Simulation summary

We ran r2SCAN+rVV10 on Sr8Bi3SbTe2 [P1] and found that its formation energy is -1.43 eV per atom.

We ran r2SCAN on tetragonal Nb5 O9 Sr2 [P4/mmm] and found that its formation energy is -2.79 eV per atom.

When L12 Ni₃Pt [Pm3̄m] is calculated with r2SCAN, the formation energy is -0.09 eV per atom.

We ran r2SCAN+rVV10 on hexagonal As3 Ge1 Ni4 [P6₃/mmc] and found that its formation energy is -0.31 eV per atom.

When LiCaAlN2 [Pmc21] is calculated with r2SCAN, the formation energy is -1.11 eV per atom.

When monoclinic Al1 Ge1 Li1 N4 Si1 [Pc] is calculated with r2SCAN, the formation energy is -1.08 eV per atom.

We ran r2SCAN on hexagonal Ga3 Ge4 Pt4 [P6₃mc] and found that its formation energy is -0.47 eV per atom.

When tetragonal C3 N1 Sc1 Ti3 [P4/nmm] is calculated with r2SCAN, the formation energy is -1.25 eV per atom.